formula & space group & case & theory & remark & result \\
\hline
step CH$_{3}$OH* + F* → CH$_{3}$O* + HF* on Mo(110) with a preadsorbed F coverage of 10.7 nm⁻² & - & in-plane cell area 1.12 nm² & RPBE//rev-vdW-DF2 & an adsorbed state may be short-lived; the layer has a lower arrangement that the search missed; the top lies below the separated reactants or products & reverse activation energy relative to the separately adsorbed products 0.20 eV \\
single In atom on freestanding GaS monolayer with one S vacancy in the top S layer & - & relaxed adsorption geometry, approach from above & r²SCAN+rVV10 & this method missed its lab check & out-of-plane position relative to the sheet center plane 3.78 Å \\
amorphous In-Ga-Zn-O (In:Ga:Zn = 2:1:1) & - & O atom (bonded to 2 In, 1 Ga and 1 Zn; 3.95 Å from the defect) at an O vacancy holding two H (charge 0; as two H on metals; the missing O was bonded to 4 In; nearest metals In at 1.9 Å, In at 2.4 Å, In at 2.6 Å, In at 3.5 Å and In at 3.6 Å) & HSE06 on r²SCAN geometries & such values missed their lab check; a learned potential made the glass; includes a lasting rearrangement of the glass & nuclear quadrupole coupling constant C_Q of ¹⁷O 1.19 MHz \\
aqueous cleavage of the Si-H bond of Si(OH)-H on an edge of a ten-atom cage cut from silicon and capped with H, as on a (100) face (a cluster model of silicon) by F⁻ & - & associative pathway, 3 additional explicit waters, etchant concentration 1 mol/L & LC-ωPBE-D3(BJ)/SMD//B3LYP-D4 & this method missed its lab check; the change with temperature is unreliable & log10(k$_{Eyring}$/s⁻¹) per bond at 80 °C with 1 mol/L etchant -2.7 \\
gas-phase negative ion formation via e⁻ + CrO$_{2}$F$_{2}$ → CrOF$_{2}$ + O⁻ & - & - & ωB97M-V//ωB97X-D3(BJ) & not checked against measurements; unsure, as CCSD(T) disagrees; the double hybrid and the other functionals disagree & 0 K thermochemical limit for the reaction 1.96 eV \\
gaseous RhBr2 & - & name: rhodium dibromide & B2GP-PLYP-D3(BJ)//ωB97X-D3(BJ) & not checked against measurements; a ground state's spin is unsure; spin-contaminated & adiabatic ionisation energy 9.49 eV \\
elementary step Al(Me-amd)(CH$_{3}$)$_{2}$* → Al(CH$_{3}$)$_{2}$* + Me-amd* on the Al/Co-terminated CoAl (110) facet & - & Me-amd: N,N'-dimethylacetamidinate & harmonic transition-state theory on optB88-vdW//rev-vdW-DF2 & the same calculation in rev-vdW-DF2 missed its lab check on barriers; the barrier may be far too high, as the path may not begin at the reactant's lowest pose & log₁₀(k_−1/s⁻¹), reverse step, per site with θ = 1 for each reacting adsorbate, T = 300 °C 8.1; reactive sticking coefficient at 300 °C (log10) 0.0 \\
GaAs & F-43m & in shear on (001) along [110], other stresses relaxed & r2SCAN meta-GGA & - & Ga-As bond length (most elongated bond of this type) under a shear strain of 17.5% 2.579 Å; Ga-As bond length (most elongated bond of this type) under a shear strain of 21% 2.612 Å; Ga-As bond length (most elongated bond of this type) under a shear strain of 24.5% 2.655 Å; Ga-As bond length (most elongated bond of this type) under a shear strain of 28% 2.711 Å; Ga-As bond length (most elongated bond of this type) under a shear strain of 31.5% 2.783 Å; Ga-As bond length (most elongated bond of this type) under a shear strain of 35% 3.028 Å \\
amorphous In-Ga-Zn-O (In:Ga:Zn = 1:3:2) & - & Zn atom (bonded to 4 O; 2.47 Å from the defect) at interstitial H (charge -1; as a hydroxyl; nearest metals Zn at 2.4 Å, Zn at 2.5 Å, Zn at 2.8 Å, In at 2.9 Å and Ga at 2.9 Å) & HSE06 on r²SCAN geometries & such values missed their lab check; a learned potential made the glass; metals trap two of the electrons, and in HSE06 such forms are almost never as stable as charge +1 & QCC C_Q for Zn-67 -18.2 MHz \\
gas-phase reaction GeCl2(NCMe) → GeCl2 + MeCN & - & NCMe: acetonitrile & ωB97M(2)//PBE0-D3(BJ) & not checked against measurements & bond dissociation energy at 298 K (as an enthalpy) 42.6 kJ/mol \\
amorphous ternary oxide containing gallium and zinc in a mole ratio of 5 to 1 & - & Ga atom (neighbours O at 1.85, 1.86, 1.91 and 1.92 Å; nearest metal Ga at 3.18 Å; 2.85 Å from the defect) at an O vacancy (charge +2; the missing O was bonded to 2 Ga and 1 Zn; nearest metals Ga at 2.0 Å, Zn at 2.4 Å, Ga at 2.9 Å, Ga at 3.0 Å and Ga at 3.1 Å) & LAK ΔSCF on r²SCAN geometries & not checked against measurements; a learned potential made the glass; includes a lasting rearrangement of the glass; without the cell's charged background, about 0.2 eV higher per unit of positive charge & Ga 2p BE shift vs. mean Ga BE of the defect-free film 0.82 eV \\
β-phase ZrF$_{4}$(100) & - & reaction ZrH* + F* + SiH4(g) → ZrH2* + SiH3F(g) at a top Zr atom (originally bonded to 6 F), surface area of 1.54 nm² per cell & RPBE//r²SCAN+rVV10 & not checked against measurements & reaction energy of ligand uptake 0.95 eV \\
layered hexagonal ZnO co-doped with 16.7 cat% Li and 16.7 cat% B, held flat & - & fully relaxed Zn$_{32}$Li$_{8}$B$_{8}$O$_{48}$ supercell, one special quasi-random structure & DFT-LDA & not checked against measurements & relative energy (wurtzite phase = 0) 140.9 meV per formula unit \\
diamond (carbon) & - & Nb$_{C}$, q = +1, Nb relaxed off-site, no electron–phonon scattering, defect density 1e20 cm⁻³ & PBEsol (partly with r²SCAN force constants) + T-matrix and Boltzmann transport & the same calculation in r2SCAN missed its lab check on dopants that give free carriers; from a small supercell, whose images affect the defect strongly & average phonon-defect scattering rate at 4 THz due to the mass difference only 3.3 ns⁻¹; average phonon-defect scattering rate at 6 THz due to the mass difference only 39 ns⁻¹; average phonon-defect scattering rate at 8 THz due to the mass difference only 580 ns⁻¹; average phonon-defect scattering rate at 12 THz due to the mass difference only 130 ns⁻¹; average phonon-defect scattering rate at 16 THz due to the mass difference only 64 ns⁻¹; average phonon-defect scattering rate at 24 THz due to the mass difference only 79 ns⁻¹ \\
aqueous-phase reaction of two molecules of HF with the Si model cluster Si(SiH$_{3}$)(OH)$_{2}$-SiH$_{3}$ that breaks the Si–Si bond & - & 3 additional explicit water molecules, 1 M preassociated etchant, associative pathway & r²SCAN-D4/SMD//B3LYP-D4 & this method missed its lab check & ΔG‡(25 °C, largest rise from reactants or any earlier minimum) 71.8 kJ/mol; base-10 logarithm of the per-bond Eyring rate in s⁻¹ at 25 °C and a pre-associated etchant concentration of 1 mol L⁻¹ 0.2 \\
anatase-type TiO$_{2}$ with Hf occupying 1 of the Ti sites in 8 formula units & - & (101) film at -2% biaxial strain, space group Cm, the ideal anatase cell's axes, single domain at 0 K and fixed strain & DFT (PBEsol) & the same calculation in r2SCAN+rVV10 missed its lab check; the cell is polar, so this may be a frozen ferroelectric's response & through-thickness large-signal dielectric constant κ for a ±1 MV/cm field swing 78.5; induced out-of-plane polarisation at a field of 1 MV/cm, in the stiffer sense 5.86 μC cm⁻²; ESD (1 MV/cm, field normal to film, stiffer sense) 2.81 J/cm³ \\
bare Rh(111) & - & surface Rh atom (bonded to 9 Rh, and to Si of the adsorbate; 0.1 Å above the adsorbate-free surface's top heavy atom; one of 3 alike) beside reacted SiCl2 (split into ClSi (on Rh) and Cl (on Rh)), coverage 1.01 per nm² & r²SCAN+rVV10 & other products may be lower & shortest Rh–Rh bond length 2.59 Å; longest Rh–Rh bond 2.82 Å; Rh(surface)-Si(adsorbate) bond distance 2.27 Å \\
reaction intermediate (TiI4 + SiH2 → Ti(SiH2I)I3, insertion, gas phase) & - & spin singlet, original and newly formed bonds coexisting & r²SCAN-D4//ωB97X-D3(BJ) & not checked against measurements & ΔH(298 K) relative to separated reactants -134.8 kJ/mol \\
gallium(III) phosphide (GaP) & - & Cd$_{Ga}$-H$_{i}$ complex, defect charge 0, point group C3v & RPBE at r²SCAN's lattice & - & length of the H–P bond at the defect center in a supercell of 64 lattice sites with single-k-point sampling 1.406 Å \\
aqueous cleavage of the Si-O bond of Si(OH)3-OSiH3 (a cluster model of SiO2) by water (helped by NH4⁺) & - & associative pathway, 3 additional explicit waters, etchant concentration 1 mol/L & r²SCAN-D4/SMD//B3LYP-D4 & this method missed its lab check; in ωB97M-V/SMD it lies below a neighboring minimum, so is no barrier from that side & Gibbs energy of activation for TS1 measured from the separated reactants (Si-O formation and H transfer, 25 °C) 64.7 kJ/mol; free energy of the hydrogen-transfer transition state TS2 with respect to the isolated reactants at 25 °C 74.9 kJ/mol; free energy of the third transition state (Si-O bond breaking) with respect to the isolated reactants at 25 °C 76.9 kJ/mol \\
molybdenum monocarbide (MoC) & P$\bar{6}$m2 & aluminum impurity atoms dissolved, element-rich limits at μ$_{i}$ = μ$_{i}$(pure element) or where a vacancy formation energy reaches zero, other compounds neglected & RPBE on r²SCAN geometries & the same calculation in r2SCAN missed its lab check & activation energy for Mo-vacancy-mediated diffusion at equilibrium under Mo-rich conditions, referenced to the most stable site 7.69 eV; equilibrium activation energy for diffusion by the Mo vacancy mechanism, relative to its most stable site (C-rich limit) 7.32 eV \\
gas-phase fragmentation of precursor ion [In(SH)]⁻ to product ion [SH]⁻ by neutral loss of In & - & - & ωB97M-V//ωB97X-D3(BJ) & not checked against measurements & ΔE$_{diss}$(0 K) 1.37 eV \\
amorphous Al$_{2}$O$_{3}$ surface bearing 7.2 OH groups per nm² & - & MoO2Cl2 adsorbed on a full inhibitor layer of (dimethylamino)trimethylsilane (bound by SiMe3(NMe2) + H* → SiC3H9* + C2H7N; 2.7 per nm²), less one molecule per cell,, A = 1.11 nm² per cell & transition-state theory on ωB97M-V//r²SCAN+rVV10 & not checked against measurements; one patch of a glass that a learned potential made; the slab has a lower form; with estimated vibrations & activation energy for molecular desorption from the Arrhenius equation at 400 °C 1.43 eV; common logarithm of k$_{des}$ in s⁻¹ for the molecularly adsorbed species leaving intact at 250 °C 3.6; common logarithm of k$_{des}$ in s⁻¹ for the molecularly adsorbed species leaving intact at 400 °C 6.7; common logarithm of k$_{des}$ in s⁻¹ for the molecularly adsorbed species leaving intact at 550 °C 8.6 \\
Si(111), with one H on each top Si atom & - & C atom (in C9H24HfN3; bonded to 3 H and C; one of 3 alike) of the adsorbed product of the step Si-H* + Hf(NEtMe)4 → Si-Hf(NEtMe)3* + HNEtMe, coverage 0.87 per nm² & r²SCAN ΔSCF on r²SCAN+rVV10 geometries & its lab check passed, but had no case like this; the product may have lower forms & C 1s core-level binding energy (CLBE, from the surface's pre-adsorption vacuum level, aligned to one measured peak) 289.81 eV \\
amorphous InGaZnO4 (cooled at 270 K/ps) & - & O atom (neighbours Zn at 1.92 Å (which has 4 O), Ga at 1.99 Å (5 O), In at 2.05 Å (4 O), Zn at 2.14 Å (5 O); 1.76 Å from the defect) at an O vacancy (charge +2; the missing O was bonded to 2 In and 2 Zn; nearest metals Zn at 1.6 Å, Zn at 1.9 Å, In at 2.5 Å, In at 2.6 Å and Ga at 3.0 Å), 1 eV broadening, energy scale calibrated to ZnO's measured peak & r²SCAN with a full core hole & such values missed their lab check; a learned potential made the glass; includes a lasting rearrangement of the glass & onset energy of the oxygen K-edge NEXAFS spectrum at the 0.25 Mb level 531.78 eV; centre of gravity of the oxygen K-edge X-ray absorption spectrum over 528–548 eV 538.87 eV; O K-edge XANES peak energy (peak 1 of 3) 533.7 eV; O K-edge XAS peak position (peak 2 of 3) 540.2 eV; O K-edge absorption peak energy (3rd of 3 peaks) 542.4 eV \\
HCl-assisted H$_{2}$O$_{2}$ oxidation of the Si-Si bond of the Si model cluster Si(OH)$_{3}$-SiH$_{3}$ in aqueous solution & - & 3 extra waters included explicitly, relative to the preassociated etchant at 1 M, multistep oxidation path & ωB97M-V/C-PCM//B3LYP-D4 & this method missed its lab check; the change with temperature is unreliable & base-10 logarithm of the per-bond Eyring rate in s⁻¹ at 80 °C and a pre-associated etchant concentration of 1 mol L⁻¹ -1.0 \\
amorphous Hf2Si2O5N2 & - & reaction Hf-N + NH3 → Hf-NH2 + H-N of one molecule with one Hf-N bond, at one 2.33 Å bond picked as typical, with the attacked Hf bonded to 6 O and 1 N, and the leaving N to 1 Si and 3 Hf at angles of 90°, 101° and 114° to the bond & r²SCAN on r²SCAN+rVV10 geometries & not checked against measurements; a learned potential made the glass; other bonds change too; the search is unsure in glasses with a metal; includes a lasting rearrangement of the glass & energy of the unreacted molecule adjacent to the bond vs. the isolated molecule and guest-free glass 0.86 eV \\
rhombohedral lanthanum aluminum oxide & - & N$_{O}$-V$_{La}$ complex, charge +2, C1 symmetry, local vibrational mode: the highest of 3 found about its light atoms & r2SCAN meta-GGA & its lab check passed, but had no case like this; the structure may be metastable in r2SCAN; further local modes may be missing & harmonic vibrational wavenumber 1195 cm⁻¹; localised-mode wavenumber in the harmonic approximation for ¹⁵N rather than ¹⁴N on the defect's N site 1173 cm⁻¹ \\
Zn-Si codoped zincblende GaN with 16.7% and 16.7% of the cations replaced, respectively & - & fully relaxed Ga$_{32}$Zn$_{8}$Si$_{8}$N$_{48}$ supercell, one special quasi-random structure & DFT (PBEsol) & not checked against measurements & relative energy (wurtzite phase = 0) -17.9 meV per formula unit \\
layered hexagonal (held flat) Al0.67Sc0.33N with Ca on 4.17% of the cation sites and O on 4.17% of the anion sites & - & stress-free, one quasi-random Al30Sc16Ca2N46O2 cell & DFT (PBEsol) & not checked against measurements & relative energy (wurtzite phase = 0) 54.4 meV per formula unit \\
product complex for the gas-phase ligand-exchange reaction Co(CH$_{2}$CHCH$_{2}$)(CO)$_{3}$ + SiH$_{2}$Cl$_{2}$ → CoH(CO)$_{3}$ + SiHCl$_{2}$CH$_{2}$CHCH$_{2}$ & - & total electron spin 0 & PBE0-D3(BJ)//ωB97X-D3(BJ) & not checked against measurements & ΔH(298 K) relative to separated reactants -44.1 kJ/mol \\
Ti(N(CH3)2)4 adsorbed on Si-terminated C54-TiSi2(111) precovered with 8.8 Si per nm² & - & in-plane cell area 1.82 nm² & r²SCAN+rVV10//rev-vdW-DF2 & the same calculation in rev-vdW-DF2 missed its lab check on clean surfaces; the search may have missed a lower arrangement of the layer; it binds differently on the clean surface & coverage-induced change in adsorption energy from the clean surface (positive if weaker) 0.14 eV \\